- TaPd9InGa [I4/mmm]: hybrid DFT (HSE06) (remark: doubtful: it includes the strain energy of another functional's geometry) ΔH_mix relative to TaPd9Ga2 (I4/mmm) and TaPd9In2 (I4/mmm) 3.399 meV atom⁻¹
- Ta2Pd18In3Ga [I4/mmm]: HSE03 (remark: doubtful: it includes the strain energy of another functional's geometry) ΔH_mix relative to TaPd9Ga2 (I4/mmm) and TaPd9In2 (I4/mmm) 5.461 meV atom⁻¹